When hexagonal radium tin oxide RaSnO$_3$ (P6$_3$/mmc, no. 194) is calculated with r2SCAN+rVV10, the volume is 14.9 Å³ per atom. We ran DFT-r2SCAN on trigonal thallium hafnium nitride Tl$_2$Hf$_4$N$_3$ (P$\bar{3}$m1, no. 164) and found that its volume is 15.8 Å³ per atom. When monoclinic Na$_2$SrGeSb$_2$P$_6$O$_{24}$ (C2/c, no. 15) is calculated with DFT-PBEsol, the formation energy is -2.15 eV per atom. We ran DFT-r2SCAN on monoclinic Ga$_9$Ge$_2$SiBiAs$_5$ (C2, no. 5) and found that its density is 5.40 g/cm³, its energy above competing phases is 98 meV/atom, its cohesive energy is 3.19 eV/atom and its states at Fermi level is 0.26 per eV per atom. We ran DFT-r2SCAN on Zr5H6S4 (I4/mmm) and found that its formation energy is -1.05 eV per atom. When the (102) surface of Ru3Si (P4/mmm) (slab: large) is calculated with RPBE, the adsorption energy of F by RPBE is -0.52 eV. In the lab, YAlO3 (orthorhombic perovskite, Pnma) shows a density of 5.35 g/cm³. We ran r2SCANh on orthorhombic yttrium monoaluminate (Pbcm, no. 57) and found that its calculated least direct gap is 6.83 eV, its density is 5.41 g/cm³ and its energy above competing phases is 17 meV/atom. When Cu3GaP2 (I-42d) is calculated with HSEsol, the formation energy is -0.13 eV per atom. When orthorhombic NbCsB$_2$O$_6$ (Pmn2$_1$, no. 31) is calculated with DFT-r2SCAN, the bulk modulus is 57 GPa. We ran DFT-r2SCAN on trigonal potassium germanium fluoride (P$\bar{3}$m1, no. 164) and found that its shear modulus is 16 GPa and its Young's modulus is 43 GPa. When triclinic Sc$_5$Te$_4$Se$_4$ (P1, no. 1) is calculated with r2SCAN+rVV10, the shear modulus is 20 GPa and the Young's modulus is 52 GPa. When hexagonal titanium tantalum nitride Ti$_2$TaN$_3$ (P6$_3$/mmc, no. 194) is calculated with DFT-r2SCAN, the bulk modulus is 317 GPa.